Q: What does DFT-HSE06 give for a Si dangling bond (backed by three N) with added Cl near the interface of SiO2 on Si3N4 (6.8 Å into the a-Si3N4 from interface 1) (remark: one site in one model; a metastable level; the glass itself may hold the carrier; a lower structure may be missing; this method missed its lab check)?
A: The defect level (+1/0) above EV of a-Si3N4 is 0.23 eV.